At the r²SCAN level, In3Zn10Au14Li in P6_3/mmc, no. 194 shows a V/N of 17.0 Å3/atom. According to r²SCAN, ordered Ge0.5Si0.5O2 in P3_121, no. 152 has a theoretical density of 3.50 g cm⁻³, a decomposition energy ΔEd (compound minus competing phases) of 41 meV per atom and an energy of cohesion of 5.70 eV per atom. At the r2SCAN, against HSE06's band edges level, H at an interstitial site in lithium zinc antimonide in F-43m, no. 216 shows a donor level below the CBM of 1.09 eV, an acceptor level above the VBM of 0.05 eV, a deepest defect energy level (above the VBM or below the CBM, whichever is closer) of 0.05 eV and a defect formation energy of interstitial hydrogen in the +1 charge state for EF at the top of the valence band of 1.84 eV. According to r²SCAN, Nb2Si in Pnma has a bulk modulus K of 197 GPa.